Simulation summary

| compound | system | method | remark | shortest bond length Ir-Ir [Å] | longest bond length Ir-Ir [Å] | bond length Ir-Si (to the adsorbate) [Å] |
|---|---|---|---|---|---|---|
| bare Ir(111) | surface Ir atom (bonded to 9 Ir, and to Si of the adsorbate; 0.1 Å above the adsorbate-free surface's top heavy atom) beside reacted SiCl4 (split into Cl3Si (on Ir) and Cl (on Ir)), coverage 0.98 per nm² | r²SCAN+rVV10 | other products may be lower | 2.69 | 2.75 | 2.27 |